GaScO3 (space group P6_3/mmc, No. 194), ISPIN = 1 / r2SCAN meta-GGA / density: 4.92 g/cm³ / cohesive energy: 6.04 eV/atom
FeCuO3 (space group R-3, No. 148) / r2SCAN+U / density: 5.69 g/cm³ / energy above competing phases: 79 meV/atom
Cu2V6O15 (space group P-1) / r2SCAN meta-GGA / density: 4.21 g/cm³ / energy above competing phases: -6 meV/atom / cohesive energy: 5.70 eV/atom / states at Fermi level: 0.16 per eV per atom
TlInSiF6 (space group Fmm2) / r2SCAN+rVV10 / density: 5.37 g/cm³ / energy above competing phases: 18 meV/atom / cohesive energy: 4.47 eV/atom
CoAl2 (space group P-62m) / r2SCAN meta-GGA / density: 4.90 g/cm³ / energy above competing phases: 106 meV/atom / cohesive energy: 4.30 eV/atom / states at Fermi level: 0.31 per eV per atom
Nb3C (space group Pmn2_1, No. 31) / r2SCAN meta-GGA / density: 7.99 g/cm³ / energy above competing phases: 25 meV/atom / cohesive energy: 7.15 eV/atom / states at Fermi level: 0.52 per eV per atom
V3BC2 (space group Pmma) / r2SCAN meta-GGA / density: 5.67 g/cm³ / energy above competing phases: 38 meV/atom / cohesive energy: 6.56 eV/atom / states at Fermi level: 0.47 per eV per atom
Ba2WS5 (space group I4mm) / r2SCAN meta-GGA / density: 4.64 g/cm³ / energy above competing phases: 44 meV/atom / cohesive energy: 4.88 eV/atom
SnCdTl2Te4 (space group I-42m, No. 121) / r2SCAN+rVV10 / density: 7.28 g/cm³ / energy above competing phases: -16 meV/atom / cohesive energy: 2.80 eV/atom
AlFeLiH6 (space group P31c, No. 159) / r2SCAN meta-GGA / density: 2.29 g/cm³ / energy above competing phases: -44 meV/atom / cohesive energy: 2.88 eV/atom
Sn3UPm (space group P-4m2, No. 115) / r2SCAN meta-GGA / density: 8.86 g/cm³ / energy above competing phases: 1 meV/atom / states at Fermi level: 0.72 per eV per atom
Cu3Pd4Ni2 (space group I4/mmm, No. 139) / r2SCAN meta-GGA / density: 10.52 g/cm³ / energy above competing phases: 28 meV/atom / cohesive energy: 4.21 eV/atom / states at Fermi level: 0.45 per eV per atom